Calculated properties

According to r²SCAN+rVV10+SOC, Pt3Ni2CuAl9 (P3m1, No. 156) has a D(E) averaged from about 0.4 eV below to about 0.4 eV above E_F of 0.196 states/eV per atom. According to DFT-LDA, Cl substituting for P in Ba4GeP (P4/mmm) (1 in 4) has a D(E) averaged from about 0.4 eV below to about 0.4 eV above E_F of 1.013 states/eV per atom. According to r²SCAN, neutral Mg on the Cu site (Mg_Cu) (14-fold site) in Mg5RhCu4 (P4/mmm, No. 123) (supercell of 40 atoms) has a D(E) averaged from about 0.4 eV below to about 0.4 eV above E_F of 0.293 states/eV per atom. At the r²SCAN level, a neutral Sr monovacancy (V_Sr) in Sr6IrPt (P-31c, No. 163) (supercell of 32 atoms) shows a D(E) averaged from about 0.4 eV below to about 0.4 eV above E_F of 0.586 states/eV per atom. According to r²SCAN, a neutral Mo monovacancy (V_Mo) in HfMoSi (Pnma, No. 62) (supercell of 24 atoms) has a D(E) averaged from about 0.4 eV below to about 0.4 eV above E_F of 0.384 states/eV per atom. According to HSE12s, N replacing C (N_C) (site 1 of 2) in Zr5C4O (C2/m, No. 12) (1 out of 12) has a D(E) averaged from about 0.4 eV below to about 0.4 eV above E_F of 0.243 states/eV per atom. At the MS-B86bl level, a neutral Te self-interstitial (Te_i) in As2Te5 (C2/m, No. 12) (supercell of 35 atoms) shows a D(E) averaged from about 0.4 eV below to about 0.4 eV above E_F of 0.285 states/eV per atom. At the r²SCAN+D3(BJ)-ATM+SOC level, Si substituting for Ga in Y2IrGa3 (P63/mmc) (1 in 18) shows a D(E) averaged from about 0.4 eV below to about 0.4 eV above E_F of 0.517 states/eV per atom.